Simulation summary

Q: What does MACE-MPA-0 (machine-learned potential) give for BaZrN2 (space group R-3m, no. 166) (+1.6% biaxial strain parallel to (10-10))?
A: The ΔE vs. the undeformed cell is 6.785 meV/atom and the mean in-plane stress σ∥ (positive = tensile) is 4.040 GPa.

Task: estimate the WC result for FeTi2S4 (space group Fd-3m) (at 4 GPa).
Answer: net spin moment 0.00 μB per atom